{"formula": "NiSi(111) (Pnma)/MoTe2(0001) (P6_3/mmc)", "xc": "r2SCAN+rVV10 with HSE06 band edges", "remark": "this method failed a lab check: a barrier's change between two metals on one substrate", "electron barrier [eV]": 0.37, "hole barrier [eV]": 0.84}